Calculated properties

SevenNet-0 (machine-learned potential) gives hexagonal Sr2Cu2SiGe [P-6m2] a shear modulus (Hill average) of 16.68 GPa, a Young's modulus (Hill average) of 45.09 GPa, an elastic constant C11 of 83.36 GPa, an elastic constant C12 of 52.92 GPa, an elastic constant C13 of 35.31 GPa and an elastic constant C33 of 58.05 GPa.
PET-OMat-S (machine-learned potential) predicts that cubic MgYInCu [F-43m] has a shear modulus (Hill average) of 24.41 GPa, a Young's modulus (Hill average) of 64.70 GPa, an elastic constant C11 of 81.36 GPa, an elastic constant C12 of 51.83 GPa, an elastic constant C44 of 34.19 GPa and a Poisson's ratio (Hill average) of 0.325.
PET-OMat-S (machine-learned potential) gives trigonal LaAgCdAs2 [P3m1] a shear modulus (Hill average) of 26.14 GPa, a Young's modulus (Hill average) of 68.71 GPa, an elastic constant C11 of 114.4 GPa, an elastic constant C12 of 38.20 GPa, an elastic constant C13 of 37.79 GPa and an elastic constant C33 of 99.47 GPa.
MACE-MPA-0 (machine-learned potential) gives monoclinic Ni5Ge [C2/m] a shear modulus (Hill average) of 68.08 GPa, a Young's modulus (Hill average) of 182.7 GPa, a Poisson's ratio (Hill average) of 0.342, a longitudinal speed of sound in a polycrystal of 5.603 km/s, a transverse speed of sound in a polycrystal of 2.745 km/s and an elastic Debye temperature of 410.1 K.